{"formula": "reaction H2* → 2 H* on Ru(0001) precovered with 0.6 cymene per nm²", "case": "1.59 nm² cell, cymene: p-cymene", "xc": "RPBE//rev-vdW-DF2", "remark": "not checked against measurements", "reaction energy E_rxn, non-interacting separate adsorbates [eV]": -0.57}